First-principles data

Compound  Symmetry  System  Functional  Remark  Result
β-La2WO6  P212121  Co on W's site, site 4a at 0.05 0.73 0.82  r²SCAN with HSE06 band edges  further charges may be stable  zero-phonon energy for electron capture at a centre of charge -1 2.69 eV; Franck-Condon shift dFC for capture of an electron by a center of charge -1 0.77 eV; average phonon energy ⟨ħω⟩ for electron trapping at a defect of charge -1 65 meV; lower-bound Huang-Rhys factor for capture of an electron by the defect with charge -1 11.8; classical barrier for electron capture by multiphonon emission at a center of charge -1 1.20 eV; luminescence peak if a centre of charge -1 captures an electron radiatively 1.92 eV
fergusonite LaNbO4  C2/c  interstitial Nb  r²SCAN with HSE06 band edges  -  zero-phonon energy for electron capture at a centre of charge +5 2.78 eV; Franck-Condon shift dFC for capture of an electron by a center of charge +5 0.85 eV; average phonon energy ⟨ħω⟩ for electron trapping at a defect of charge +5 65 meV; lower-bound Huang-Rhys factor for capture of an electron by the defect with charge +5 13.0; classical barrier for electron capture by multiphonon emission at a center of charge +5 1.10 eV; luminescence peak if a centre of charge +5 captures an electron radiatively 1.93 eV
neodymium hydroxide sulfate  P2₁/c, monoclinic  hafnium dopant on a neodymium site (Hf_Nd)  r²SCAN with HSE06 band edges  -  ZPL (h⁺ capture at q = -1) 4.81 eV
ScWN3  R3c  Eu on Sc's site  r²SCAN with HSE06 band edges  -  ZPL (h⁺ capture at q = -1) 1.78 eV; reorganization energy for hole capture by the q = -1 defect 0.20 eV; mean phonon energy Eph for capture of a hole by the -1 charge state 69 meV; emission maximum assuming radiative hole capture by a center of charge -1 1.58 eV; emission FWHM at 300 K for hole capture in charge state -1 0.30 eV
silicon oxide phosphate  R-3, rhombohedral  niobium dopant on a silicon site (Nb_Si), site 6c at 0 0 0.18  r²SCAN with HSE06 band edges  -  ZPL (h⁺ capture at q = 0) 4.20 eV; reorganization energy for hole capture by the q = 0 defect 1.04 eV; mean phonon energy Eph for capture of a hole by the 0 charge state 114 meV; lower bound on the Huang–Rhys factor S for hole capture in charge state 0 9.1; classical activation barrier to radiationless hole capture at a centre of charge 0 2.41 eV; emission maximum assuming radiative hole capture by a center of charge 0 3.16 eV
Zn₃Se₂S  Cc, monoclinic  interstitial selenium (Seᵢ)  r²SCAN with HSE06 band edges  -  zero-phonon energy for electron capture at a centre of charge +1 2.14 eV; Franck-Condon shift dFC for capture of an electron by a center of charge +1 0.28 eV; average phonon energy ⟨ħω⟩ for electron trapping at a defect of charge +1 34 meV; luminescence peak if a centre of charge +1 captures an electron radiatively 1.85 eV
B3 aluminium phosphide  -  titanium dopant on an aluminum site (Ti_Al)  DD-RSH-CAM  -  zero-phonon energy for electron capture at a centre of charge +1 1.58 eV; Franck-Condon shift dFC for capture of an electron by a center of charge +1 0.25 eV; average phonon energy ⟨ħω⟩ for electron trapping at a defect of charge +1 49 meV; luminescence peak if a centre of charge +1 captures an electron radiatively 1.33 eV; emission FWHM at 300 K for electron capture in charge state +1 0.30 eV
CuAu-ordered GaAlAs2  P-4m2  interstitial Al  r²SCAN with HSE06 band edges  further charges may be stable  zero-phonon energy for electron capture at a centre of charge +3 1.29 eV; Franck-Condon shift dFC for capture of an electron by a center of charge +3 0.08 eV; luminescence peak if a centre of charge +3 captures an electron radiatively 1.21 eV; emission FWHM at 300 K for electron capture in charge state +3 0.15 eV
tetragonal scheelite bismuth orthovanadate  -  chromium dopant on a vanadium site (Cr_V)  r²SCAN with HSE06 band edges  further charges may be stable  ZPL (h⁺ capture at q = -1) 1.95 eV; reorganization energy for hole capture by the q = -1 defect 0.84 eV; mean phonon energy Eph for capture of a hole by the -1 charge state 72 meV; emission maximum assuming radiative hole capture by a center of charge -1 1.10 eV; emission FWHM at 300 K for hole capture in charge state -1 0.62 eV
zircon-type LuVO4  I41/amd  O vacancy  r²SCAN with HSE06 band edges  further charges may be stable  ZPL (h⁺ capture at q = +1) 3.28 eV; reorganization energy for hole capture by the q = +1 defect 2.51 eV